Computed values

interstitial H near the interface of SiO2 with the polar 4H-SiC faces, (0001) and (000-1) (1.2 Å into the amorphous SiO2 from interface 1, the Si face, (0001), of 4H-SiC against SiO2, bonded to 1 C at charge +2, bonded to 1 Si at charge -1) was studied in TASK (remark: one site in one model; the same calculation in HSE06 missed its lab check), where its transition level above valence band of 4H-SiC (+1/0) equals 1.37 eV.